## Cd3SeTe2 in Imm2, (010) facet, 20.2 Å thick layer
LDA results
remark: doubtful: it includes the strain energy of another functional's geometry
E_surf: 0.35 J/m²

## Pb2Si4C3Ge3 in Cm
r2SCAN results
average volume per atom: 18.7 Å3/atom

## Ta5NbN6 in P-62m, (10-10) facet, 9.0 Å thick layer
r2SCAN results
average DOS within approximately ±0.2 eV of the Fermi level: 0.255 states/eV per atom

## TlI in Fm-3m, (001) facet, 10.7 Å thick layer
SCAN results
E_vac − E_VBM: 5.68 eV
lab value: TlI (Cmcm): ionisation energy 5.6 eV (p-type)

## InGa3GeO8 in P1, neutral O-site vacancy (site 2 of 8), 26-site supercell, all Δμ = 0 relative to the elemental phases
LAK results
remark: doubtful: it includes the strain energy of another functional's geometry
defect formation enthalpy ΔHf: 4.55 eV

## ordered Ge1.5Si1.5N4 in Cc, vanadium-on-Ge substitution (site 2 of 3), on 1 of 6 sublattice sites
LDA results
remark: doubtful: it includes the strain energy of another functional's geometry
energy of substitution: -0.98 eV

## LiF2H in R-3m, O substituting for F, 1 in 16
optB86b-vdW results
total magnetic moment per cell: 1 μ_B
maximum local spin moment: 0.697 μ_B

## CsCrAsPTe7 in P1
PBE results
crystallographic density Dx: 4.353 g cm⁻³
mean NN distance: 2.715 angstrom
cell parameter a: 7.428 angstrom
unit-cell parameter b: 7.820 angstrom
lattice parameter c: 7.858 angstrom
mean interatomic distance between phosphorus and its 4 nearest neighbouring atoms: 2.556 angstrom

## Ru4CuAg3 in R-3m
PBEsol results
average DOS within approximately ±0.4 eV of the Fermi level: 1.215 states/eV per atom
enthalpy of mixing ΔH_mix from the R-3m end members RuCu and RuAg: 20.05 meV atom⁻¹

## Fe2CoNi in P4/mmm
LDA results
spin polarization near the Fermi level: -55.10 %
maximum local spin moment: 2.525 μ_B

## TiHfCN in P4/mmm, (110) surface, 8.9 Å film
r2SCAN results
vacuum work function: 3.09 eV

## ordered Cs0.5Na0.5F in R-3m, (11-20) facet, 5.7 Å thick layer
PET-MAD-S 1.6+D3(BJ) (machine-learned potential) results
E_surf: 0.36 J/m²

## WPb2 in P6222, (0001) facet, 7.6 Å thick layer
PBE results
vacuum work function: 4.22 eV

## TiPdSi2 in Pmc21
PBEsol results
remark: without LO-TO splitting
highest Γ-point phonon frequency: 425 1/cm

## TaPtAs2Br2 in Pm, nanosheet, 1L
LDA results
remark: doubtful
vacuum work function: 5.18 eV

## AlAg in P4/mmm, neutral Ag-on-Al antisite (next to 12 Al), 24-atom simulation cell
PBE results
remark: doubtful
average DOS within approximately ±0.4 eV of the Fermi level: 0.318 states/eV per atom

## theta-Al2O3, neutral Al-site vacancy (6-fold site), 30-site supercell, μ_Al at the Al-rich limit
SevenNet-0 (machine-learned potential) results
defect formation enthalpy ΔHf: 12.06 eV

## hcp Y in P63/mmc, (0001) facet, 8.4 Å thick layer
PBEsol results
average DOS within approximately ±0.2 eV of the Fermi level: 2.208 states/eV per atom

## SiC in P63/mmc, (10-10) surface, 9.9 Å film
r2SCAN results
average DOS within approximately ±0.2 eV of the Fermi level: 0.358 states/eV per atom

## EuGe2-type CaSi2 in P-3m1, Al-on-Si substitution, on 1 of 18 sublattice sites
PBE results
cell parameter a: 3.916 angstrom
lattice parameter c: 4.925 angstrom
average bond length at the dopant site (3 nearest neighbors): 2.450 angstrom
change in cell volume per atom: 1.042 %

## CsCl-type RbI in Pm-3m, (110) facet, 18.5 Å thick layer
PBEsol results
CBM depth below vacuum: 1.77 eV
lab value: RbI (Fm-3m): electron affinity 1.2 eV

## Li2Co3NbO8 in R-3m, Mg-on-Co substitution, on 1 of 6 sublattice sites
PBE results
energy of substitution: -3.02 eV

## CdI2-type HfSe2, nanosheet, thickness of 2 layers
PBEsol results
me*: 0.31 m0

## AuCuIn8 in C222, (010) facet, 11.9 Å thick layer
PET-OMat-S (machine-learned potential) results
E_surf: 0.31 J/m²

## InGaNSb in R3m
MACE-MPA-0 (machine-learned potential) results
remark: without LO-TO splitting
highest Γ-point phonon frequency: 465 1/cm

## La2ScFeO6 in P-6m2, (11-20) facet, 5.7 Å thick layer
PBE results
remark: not the ground state
average DOS within approximately ±0.2 eV of the Fermi level: 0.211 states/eV per atom
spin polarization near the Fermi level: -99.35 %
maximum local spin moment: 3.212 μ_B

## L12 LaPb3 in Pm-3m
r2SCAN results
average DOS within approximately ±0.4 eV of the Fermi level: 0.592 states/eV per atom

## LaSe, (110)-cut slab, about 8 Å thick, with lead in place of the outermost lanthanum
PBEsol results
average DOS within approximately ±0.2 eV of the Fermi level: 0.543 states/eV per atom

## ordered Sn1.5Ge0.5C in P3m1
PBEsol results
cell parameter a: 3.753 angstrom
lattice parameter c: 9.626 angstrom
crystallographic density Dx: 6.403 g cm⁻³
mean NN distance: 2.261 angstrom
shortest nearest-neighbor distance: 2.189 angstrom

## BaNiF4 in Cmc21
TPSS results
net magnetization: 0.33 μ_B/atom

## ordered Cd0.5Zn0.5Te in I-42d
PBEsol results
ΔEf: -0.39 eV per atom

## Ti in Fm-3m, (111) surface, 4.7 Å film
PBE results
vacuum work function: 4.29 eV
lab value: Ti (P63/mmc): work function 4.33 eV (clean surface in vacuum)